First-principles data

harmonic transition-state theory on r2SCAN+rVV10//rev-vdW-DF2 predicts that the bond scission of adsorbed CH$_2$C that gives CHC* and H* on molybdenum (111) (remark: the same calculation in rev-vdW-DF2 missed its lab check on barriers) has a log10 k$_f$(200 °C) in s⁻¹ of 12.0, a log10 k$_f$(300 °C) in s⁻¹ of 12.2, a log10 k$_f$(400 °C) in s⁻¹ of 12.3 and a log₁₀(k_−1/s⁻¹), reverse step, per site with θ = 1 for each reacting adsorbate, T = 300 °C of 3.7.

harmonic transition-state theory on RPBE//rev-vdW-DF2 gives CCC(C)O(a) → CCO(a) + C2(a) on the ruthenium (10$\bar{1}$1) surface a log10 k$_f$(200 °C) in s⁻¹ of 6.3, a log10 k$_f$(300 °C) in s⁻¹ of 7.5, a log10 k$_f$(400 °C) in s⁻¹ of 8.3 and a log₁₀(k_−1/s⁻¹), reverse step, per site with θ = 1 for each reacting adsorbate, T = 300 °C of 2.7.